| compound | case | theory | remark | Arrhenius activation energy of molecular desorption (250 °C) [eV] | log10 of the rate constant of molecular desorption in s⁻¹ (150 °C) | log10 of the rate constant of molecular desorption in s⁻¹ (250 °C) | log10 of the rate constant of molecular desorption in s⁻¹ (350 °C) | log10 of the rate constant of molecular desorption in s⁻¹ (450 °C) |
|---|---|---|---|---|---|---|---|---|
| amorphous SiO₂ with 4.1 OH/nm² | p-toluidine adsorbed, A = 1.45 nm² per cell | transition-state theory on ωB97M-V//r2SCAN+rVV10 | not checked against measurements; one patch of a glass that a learned potential made; the slab has a lower form | 1.08 | 5.7 | 8.2 | 9.8 | 11.0 |